At the r²SCAN level, InMo3Se3 in #176 shows a net magnetization of 0.00 μB per atom.
At the HSE level, PbTi(BO3)2 in R-3 shows a net magnetization of 0.00 μB per atom.
According to r²SCAN, AlNb2O2(PO4)3 in P1 has a net magnetization of 0.00 μB per atom.
According to r²SCAN, Li4BaAl in #63 has a net magnetization of 0.00 μB per atom.
At the r2SCAN+rVV10 level, CaBe2Sb2 in #164 shows a net magnetization of 0.00 μB per atom.
According to r²SCAN, magnesium tetraphosphide (MgP4) in #14 has a net magnetization of 0.00 μB per atom.
At the r2SCAN+rVV10 level, Sn2(BF4)F3 in #156 shows a net magnetization of 0.00 μB per atom.
According to r²SCAN, Ba2NCl in R-3m has a net magnetization of 0.00 μB per atom.
According to r²SCAN, TiNF in Pbcm has a net magnetization of 0.00 μB per atom.
At the r2SCAN+rVV10 level, Cs2SrBr4 in #122 shows a net magnetization of 0.00 μB per atom.
According to r²SCAN, TmB2C2 in #127 (remark: 4f moments left out) has a net magnetization of 0.00 μB per atom.
At the r²SCAN level, Ba2BiMgO6 in #225 shows a net magnetization of 0.10 μB per atom.
At the r2SCAN+rVV10 level, potassium tetrabromozincate (K2ZnBr4) in #4 shows a net magnetization of 0.00 μB per atom.
According to r2SCAN+rVV10, PbHfSe3 in #62 has a net magnetization of 0.00 μB per atom.
According to r²SCAN, Heusler Co2MnSi in Fm-3m has a net magnetization of 1.25 μB per atom. When it is measured, the saturation moment per atom is 1.27 μB (full-Heusler, bulk).
According to r²SCAN, LiTi2Co in #225 has a net magnetization of 0.00 μB per atom.
At the r²SCAN level, bismuth(III) oxide (Bi2O3) in #164 shows a net magnetization of 0.00 μB per atom.
According to GGA-PBE, Rb3Cl2 in #164 has a net magnetization of 0.00 μB per atom.
According to GGA-PBEsol, La5YF18 in #5 has a net magnetization of 0.00 μB per atom.
At the r²SCAN level, RhAs3 in Im-3 shows a net magnetization of 0.00 μB per atom.
According to r²SCAN, tetragonal TaRu has a net magnetization of 0.00 μB per atom.
At the r²SCAN level, MgAuO2 in #166 (remark: the magnetic order is undecided) shows a net magnetization of 0.08 μB per atom.
According to r²SCAN, samarium pyrogermanate (Sm2Ge2O7) in #14 (remark: 4f moments left out) has a net magnetization of 0.00 μB per atom.
According to r2SCAN+rVV10, KNaP2O6 in #1 has a net magnetization of 0.00 μB per atom.
According to r²SCAN, Nb4CoGe in #124 has a net magnetization of 0.00 μB per atom.
According to r2SCAN+D4, CdI2-type hafnium diselenide has a net magnetization of 0.00 μB per atom.
According to r2SCAN+rVV10, La4Ac in #63 has a net magnetization of 0.00 μB per atom.
According to r²SCAN, YMgPS in #156 has a net magnetization of 0.00 μB per atom.
At the r²SCAN level, BiSbAsF9 in #5 shows a net magnetization of 0.00 μB per atom.
According to r²SCAN, PbNb5Se8 in #12 (remark: the magnetic order is undecided) has a net magnetization of 0.02 μB per atom.
At the r2SCAN+rVV10 level, Rb2ZrAs2 in #164 shows a net magnetization of 0.00 μB per atom.
At the r²SCAN level, MgPtTe in F-43m shows a net magnetization of 0.00 μB per atom.